Simulation summary

crystal & space group & case & theory & result & experiment \\
\hline
ilmenite-type TiMgO$_3$ & - & (11-20) plane strained biaxially by +3%, remaining dimensions unchanged & r2SCAN+D3(BJ)-ATM & calculated energy gap 3.88 eV & unstrained TiMgO3 (R-3): band gap 3.7 eV (298 K) \\
SnGeSi & P3m1 & (0001) biaxial strain, ε = -1% & r²SCAN & mean atomic volume 25.3 Å3/atom & - \\